| Formula | Symmetry | Theory | Remark | Result |
|---|---|---|---|---|
| Sc$_{2}$Pt$_{4}$ZnCd | Cmmm, no. 65 | r2SCAN | - | density of states within about 0.4 eV of the Fermi energy 0.316 states/eV per atom; maximum phonon frequency at Γ (simulation cell) 285.4 cm-1; mixing enthalpy with respect to I4/mmm ScPt$_{2}$Zn and I4/mmm ScPt$_{2}$Cd 8.617 meV per atom |
| ZnZrO$_{3}$ | R3c, no. 161 | r2SCAN | without LO-TO splitting | highest phonon wavenumber at q = 0 (without LO–TO splitting) 737 cm-1 |